First-principles data

Calculations on solid Al2(C5H10N)2H4 (C5H10N has SMILES C1CC[N-]CC1) (molecular crystal, space group P21/c, 2 formula units per primitive cell) with rev-vdW-DF2 yield a mean Al-N bond length of 1.966 angstrom, a shortest intermolecular H···H distance of 2.30 angstrom, a shortest C···H contact between neighbouring molecules of 3.00 angstrom, a shortest intermolecular C···C distance of 3.62 angstrom and a shortest Al···C contact between neighbouring molecules of 3.87 angstrom.